First-principles data

formula, case, method, remark, result
F/Mo(321) adlayer system with atomic F, surface cell area 1.11 nm², rev-vdW-DF2, "the surface itself rearranges; may be far too high, as forms that rebuild the surface were set aside", "mean reaction energy per adsorbate for forming the adlayer from F2(g), at 21.6 nm⁻² -3.49 eV; mean reaction energy per adsorbate for forming the adlayer from F2(g), at 23.4 nm⁻² -3.39 eV"
"CHC adlayer/MoSi2(10-11) (hexagonal phase, Si-terminated)", surface cell area 1.07 nm², rev-vdW-DF2, not checked against measurements, "adlayer formation energy per adsorbate at 0.9/nm², with gaseous CH4 and H2 as reference states 2.29 eV; adlayer formation energy per adsorbate at 1.9/nm², with gaseous CH4 and H2 as reference states 2.41 eV; adlayer formation energy per adsorbate at 2.8/nm², with gaseous CH4 and H2 as reference states 2.58 eV; adlayer formation energy per adsorbate at 4.7/nm², with gaseous CH4 and H2 as reference states 2.74 eV; adlayer formation energy per adsorbate at 6.6/nm², with gaseous CH4 and H2 as reference states 2.95 eV"
adlayer of CH3O on the Si-terminated (110) surface of Mo5Si3, surface cell area 1.01 nm², optB88-vdW//rev-vdW-DF2, not checked against measurements; the surface itself rearranges, "mean formation energy per adsorbate at 9.9 per nm², referenced to CH4(g), H2O(g) and H2(g) 0.29 eV"
CH3O adlayer on the Ni/Si-terminated NiSi(111) surface, surface cell area 1.16 nm², rev-vdW-DF2, "not checked against measurements; the surface itself rearranges; may be far too high, as forms that rebuild the surface were set aside", "mean formation energy per adsorbate at 11.2 per nm², referenced to CH4(g), H2O(g) and H2(g) 0.65 eV"